Simulation summary

DFT-r2SCAN run on cubic Ta6Ca4O19 (I23) finished: density ρ = 6.49 g/cc, formation energy with respect to competing phases = 116 meV per atom, E_coh = 6.96 eV/atom
r²SCAN+rVV10 run on Cs2Sb2TeS3 (P-1) finished: density ρ = 4.42 g/cc, formation energy with respect to competing phases = 14 meV per atom
DFT-r2SCAN run on orthorhombic MgRbSb (Cmcm) finished: density ρ = 3.67 g/cc, formation energy with respect to competing phases = 45 meV per atom, E_coh = 2.36 eV/atom
DFT-r2SCAN run on hexagonal niobium monosulfide (P-6m2) finished: density ρ = 6.64 g/cc, formation energy with respect to competing phases = 83 meV per atom, E_coh = 5.76 eV/atom, Fermi-level density of states = 0.63 per eV per atom
DFT-r2SCAN run on trigonal Ti2SiSe2 (P-3m1) finished: density ρ = 4.54 g/cc, formation energy with respect to competing phases = 176 meV per atom, E_coh = 4.76 eV/atom, Fermi-level density of states = 0.30 per eV per atom
DFT-r2SCAN run on cubic Sc2CO (Fd-3m) finished: density ρ = 4.08 g/cc, formation energy with respect to competing phases = 18 meV per atom
r²SCAN+rVV10 run on rhombohedral Th2CSe (R-3m) finished: density ρ = 10.18 g/cc, formation energy with respect to competing phases = -120 meV per atom, E_coh = 7.06 eV/atom, Fermi-level density of states = 0.19 per eV per atom
r²SCAN+rVV10 run on tetragonal BeZnTe2 (P-4m2) finished: density ρ = 5.43 g/cc, formation energy with respect to competing phases = 18 meV per atom, E_coh = 3.12 eV/atom
r²SCAN+rVV10 run on rhombohedral cadmium orthosilicate (R-3) finished: density ρ = 5.49 g/cc, formation energy with respect to competing phases = 76 meV per atom, E_coh = 4.74 eV/atom
DFT-r2SCAN run on cubic Ni3U3As4 (I-43d) finished: density ρ = 10.91 g/cc, formation energy with respect to competing phases = -1 meV per atom, E_coh = 5.02 eV/atom
DFT-r2SCAN run on monoclinic Al2BeGeN4 (Pc) finished: density ρ = 4.04 g/cc, formation energy with respect to competing phases = 18 meV per atom, E_coh = 5.42 eV/atom
DFT-r2SCAN run on rhombohedral IrRu3Si4 (R3) finished: density ρ = 9.58 g/cc, formation energy with respect to competing phases = 51 meV per atom, E_coh = 6.21 eV/atom, Fermi-level density of states = 0.44 per eV per atom
DFT-r2SCAN run on tetragonal PbPt24Ni6Ho (P4/mmm) finished: density ρ = 18.57 g/cc, Fermi-level density of states = 0.90 per eV per atom
DFT-r2SCAN run on tetragonal tantalum digermanide (I4/mmm) finished: density ρ = 11.22 g/cc, formation energy with respect to competing phases = 77 meV per atom, E_coh = 5.38 eV/atom, Fermi-level density of states = 0.25 per eV per atom; vs measured: TaGe2 (CrSi2 type, P6222): density = 11.28 g/cm³ (pycnometric)
DFT-r2SCAN run on orthorhombic Mg3Y4Si2 (Amm2) finished: density ρ = 3.53 g/cc, formation energy with respect to competing phases = 151 meV per atom, E_coh = 3.79 eV/atom, Fermi-level density of states = 0.54 per eV per atom
DFT-r2SCAN run on tetragonal AlZrHf2 (I4/mmm) finished: density ρ = 9.54 g/cc, formation energy with respect to competing phases = 58 meV per atom, E_coh = 5.74 eV/atom, Fermi-level density of states = 1.07 per eV per atom
r²SCANh run on Sr23CuW7ReO48 (P-1) finished: density ρ = 6.19 g/cc, formation energy with respect to competing phases = 15 meV per atom
DFT-r2SCAN run on monoclinic Nd5NSe4 (P21/m) finished: density ρ = 7.07 g/cc, formation energy with respect to competing phases = 31 meV per atom, Fermi-level density of states = 0.37 per eV per atom
r²SCAN+rVV10 run on NbPo2 (C2/m) finished: density ρ = 9.71 g/cc, formation energy with respect to competing phases = -48 meV per atom, E_coh = 4.14 eV/atom, Fermi-level density of states = 0.29 per eV per atom
DFT-r2SCAN run on tetragonal Nb2SiP3 (P-4m2) finished: density ρ = 5.63 g/cc, formation energy with respect to competing phases = 100 meV per atom, E_coh = 5.31 eV/atom, Fermi-level density of states = 0.31 per eV per atom
DFT-r2SCAN run on orthorhombic Al2AsP (Pmc21) finished: density ρ = 3.07 g/cc, formation energy with respect to competing phases = 9 meV per atom, E_coh = 4.04 eV/atom
r²SCAN+rVV10 run on AgBi2Te4 (C2/m) finished: density ρ = 7.77 g/cc, formation energy with respect to competing phases = 47 meV per atom, Fermi-level density of states = 0.43 per eV per atom
DFT-r2SCAN run on BeMoO4 (P3121) finished: density ρ = 3.28 g/cc, formation energy with respect to competing phases = 4 meV per atom, E_coh = 5.83 eV/atom
r²SCAN+rVV10 run on orthorhombic ZnLaCsTe3 (Cmcm) finished: density ρ = 5.22 g/cc, formation energy with respect to competing phases = -3 meV per atom, E_coh = 3.72 eV/atom; vs measured: density = 5.248 g/cm³ (orthorhombic, 153 K, calculated from X-ray cell)